| compound | system | functional | remark | result |
|---|---|---|---|---|
| sapphire (Al₂O₃) | Mg substituting for Al complexed with C substituting for Al (Mg_Al–C_Al), charge -1, spin 1/2, about C1 symmetry, nucleus: Mg with 6 O at 1.94 to 2.10 Å, part of the defect, 2.96 Å from the atom with the most spin | PBEsol on HSE06 geometries | - | e²qQ/h for ²⁵Mg 6.79 MHz; integrated spin magnetization in the atom's Voronoi volume 0.003 electrons |
| inward migration of F at the NiSi₂(111) surface with Si termination | the most weakly bound atom of an adsorbed layer of 9.8 F atoms/nm² (5 per cell), with the others left on the surface, from its most stable site up to 2.58 Å deep to that 2.58 to 5.16 Å deep | rev-vdW-DF2 | not checked against measurements; a whole plane shifted sideways, so it may depend on the slab's size; not the effective barrier, as the route passes a lower minimum that would trap the atom | E_TS − E_IS without zero-point energy 1.68 eV |
| H-saturated Si(100)-2×1 (two H per dimer, one on each Si) | reaction Si-H* + TaCl5 → Si-Cl* + TaHCl4 (ligand's swap with surface hydrogen), 1.18 nm² cell | r2SCAN+rVV10 | - | saddle-point distance R(Si···Cl) of the bond formed in the reaction 2.41 Å; saddle-point distance R(Ta···H) of the bond formed in the reaction 1.88 Å; TS bond length of the scissile Si-H bond 1.79 Å; TS bond length of the scissile Ta-Cl bond 2.54 Å |
| a-SiO₂ with 2.1 OSiMe3/nm² and 2.1 OH/nm² | etch step (*O)3Si(OH) + HF(g) + NH3(g) → (*O)3SiF + H2O(g) + NH3(g) (HF replacing OH, with NH3 as the proton's relay), at the Si that starts bonded to O at 1.60, O at 1.61, O at 1.62 and O at 1.65 Å, whose 1.62 Å bond breaks, 1.45 nm² cell | HSE06-D3(BJ)//r2SCAN+rVV10 | not checked against measurements; one patch of a glass that a learned potential made; one site of one small amorphous model | overall reaction energy (isolated reactants to isolated products) -0.07 eV; reaction energy ΔE_r (free reactants to adsorbed products, desorption excluded) -1.24 eV; ΔE for desorbing both volatile reaction products 1.17 eV |